First-principles data

Crystal & Space group & Functional & Distance to the next valence band [eV] \\
\hline
rhombohedral BiCl$_{6}$K$_{2}$Rb & R3 & r²SCAN+rVV10 & 0.60 \\
orthorhombic H$_{2}$SeTh & Pmmn & r²SCAN & 0.40 \\